With LDA, we obtain for MnNb2O6 in Pbcn, No. 60 a high-frequency relative permittivity of 10.3. With HSE06, we obtain for 2H-MoSe2 a high-frequency relative permittivity of 10.6. Measurements on MoSe2 (P63/mmc) find an electronic permittivity of 17.1 (2H, in the basal plane, infrared reflectivity). Calculations on GdScO3 in Pnma with LDA yield a high-frequency relative permittivity of 5.10. Calculations on rock-salt BaO in Fm-3m with r²SCAN+D3 yield a high-frequency relative permittivity of 3.89. Measurements on it find an electronic permittivity of 4 (298 K). Calculations on rock-salt MgS with PBE yield a high-frequency relative permittivity of 5.41. In the lab, it shows an electronic permittivity of 5.11 (rock-salt). Calculations on monoclinic SmPO4 with BLYP yield a high-frequency relative permittivity of 3.41. Calculations on InI in Cmcm, No. 63 with r²SCAN0 yield a high-frequency relative permittivity of 7.21. When it is measured, the electronic permittivity is 7.7. With B3LYP, we obtain for monoclinic double perovskite Sr2YbNbO6 a high-frequency relative permittivity of 4.05.